Computed values

[DFT-r2SCAN] Y2PdCuGa4 (Amm2, #38): V_zz at the Pd nucleus = -4.01 ×10²¹ V/m², η of the EFG at Pd = 0.86, magnitude of C_Q(Pd) = 64.0 MHz, position of the highest-frequency peak in the palladium NQR spectrum = 17.3 MHz, V_zz at the Cu nucleus = 1.48 ×10²¹ V/m², η of the EFG at Cu = 0.06
[r2SCAN+rVV10] TiTe2 (R-3m): Ti 3d orbital occupancy per atom = 2.8, titanium 3d band centre (filled states only, Fermi level at zero) = -2.36 eV, Te 5s orbital occupancy per atom = 1.8, tellurium 5s band centre (filled states only, Fermi level at zero) = -11.16 eV, Te 5p orbital occupancy per atom = 4.4, tellurium 5p band centre (filled states only, Fermi level at zero) = -2.76 eV
[DFT-r2SCAN] Li2DyErS4 (P2/m, #10): electron band mass = 0.49 m0
[DFT-r2SCAN] BaPuTiO6 (P-31c, #163): m* of holes parallel to the (001) plane = 3.5 m0, c-axis hole effective mass = 10 m0
[DFT-r2SCAN] NiRuCuGe (F-43m): ⟨V_Bader⟩(Ni) = 11.0 Å³, ⟨V_Bader⟩(Ru) = 15.2 Å³, ⟨V_Bader⟩(Cu) = 10.3 Å³, ⟨V_Bader⟩(Ge) = 12.5 Å³
[DFT-r2SCAN] LaAg3Al2 (P6/mmm, #191): optical dielectric constant (real part, 633 nm) = -6.2, ε_2 at 633 nm = 18
[DFT-r2SCAN] Li2Ta2O3F6 (P3121): Ta 5d orbital occupancy per atom = 2.2, occupied Ta 5d band center relative to the valence band maximum = -3.68 eV, O 2p orbital occupancy per atom = 4.8, occupied O 2p band center relative to the valence band maximum = -1.96 eV, F 2p orbital occupancy per atom = 5.6, occupied F 2p band center relative to the valence band maximum = -2.78 eV
[r2SCAN+rVV10] C28H32CdN2O4P2S4 (P-1, #2): K_0 = 11 GPa
[DFT-r2SCAN] SrCaPb (Pnma, #62): rate of change of the band gap with pressure = -36.1 meV/GPa, calculated band gap volume deformation potential = 1.08 eV, calculated direct-gap volume deformation potential a_V = 1.10 eV, K = 29.9 GPa
[DFT-r2SCAN] Cr2Ni3B6 (Amm2, #38): average net Bader charge per Cr atom = 0.99 e, average net Bader charge per Ni atom = 0.25 e, average net Bader charge per B atom = -0.46 e
[DFT-HSE06] Cs3CuHf2Te10 (P-1, #2): calculated VBM–CBM gap = 1.8 eV
[r2SCAN+U] Ba2Cu2NiF12 (P-1, #2): magnitude of C_Q(Cu) = 22.3 MHz, position of the highest-frequency peak in the copper NQR spectrum = 11.2 MHz, V_zz at the Ni nucleus = -5.23 ×10²¹ V/m², η of the EFG at Ni = 0.18, magnitude of C_Q(Ni) = 20.5 MHz, position of the highest-frequency peak in the nickel NQR spectrum = 10.3 MHz
[r2SCAN+rVV10] C34H22N2S6 (P-1, #2): convex hull distance ΔE_hull = 147 meV atom⁻¹, energy of cohesion = 5.33 eV per atom, theoretical density = 1.62 g cm⁻³
[r2SCAN+U+rVV10] NiC4O4·4H2O (C2/c, #15): electron band mass = 3.50 m0
[DFT-r2SCAN] Bi3In5S12 (C2/m, #12): second-order elastic constant C46 = 0.2 GPa
[r2SCAN+U] Li2AlVO4 (P-1, #2): Al–O nearest-neighbor distance = 1.91 Å, V–O nearest-neighbor distance = 1.99 Å, Li–O nearest-neighbor distance = 2.04 Å
[DFT-r2SCAN] LiAuCm4O8 (Cmmm, #65): electron mass parallel to the a-axis = 0.94 m0, conduction-band effective mass along c = 0.94 m0
[r2SCAN shifted to the HSE06 gap] CuScSnSe3 (Pnma, #62): calculated absorption onset relative to the band gap = 0.13 eV, optical absorption edge at 10 μm⁻¹ (direct transitions only) = 2.54 eV, direct optical absorption coefficient α at λ = 589 nm = 0.00 per μm, ideal solar conversion efficiency of a 0.5 micron thick PV cell without phonon-assisted absorption = 17.8 %
[DFT-r2SCAN] La2Co5AlB2 (P4/mbm, #127): Co–B nearest-neighbor distance = 2.12 Å, La–B nearest-neighbor distance = 2.73 Å, Co–Al nearest-neighbor distance = 2.76 Å
[r2SCAN shifted to the HSE06 gap] BaHf4N6 (Cmcm, #63): refractive index n_a at 589 nm = 3.20, refractive index for 589 nm light polarised parallel to the b-axis = 3.09, index of refraction for c-polarized light (589 nm) = 2.94
[r2SCAN+rVV10] La6Se5 (C2/m): Drude plasma energy ħΩ_p = 2.64 eV, root-mean-square Fermi velocity = 3.67 ×10⁵ m/s, ρ_0 × λ = 27.4 ×10⁻¹⁶ Ω m², smallest principal plasma frequency = 2.22 eV, maximum plasma frequency = 2.98 eV, ρλ product along the best axis = 23.0 ×10⁻¹⁶ Ω m²
[DFT-r2SCAN] Mg4Pd2Zn3 (P-3m1): density of states at the Fermi level = 0.27 per eV per atom
[DFT-r2SCAN] Zn3GaAl12 (P4/mmm): Zn–Al nearest-neighbor distance = 2.79 Å, shortest Al–Al bond length = 2.80 Å, Ga–Al nearest-neighbor distance = 2.81 Å
[r2SCAN+rVV10] C6H14F4HfN2O2 (C2/c, #15): energy offset between the first and second valence bands = 0.00 eV